DFT results

According to DFT (PBEsol), a monolayer of SnS-type PbGeSe2 whose upper sublayer holds Ge and Se and whose lower sublayer holds Pb and Se (coherent switching, fixed cell) (remark: not checked against measurements) has a switching barrier of 54.48 meV per 4-atom cell.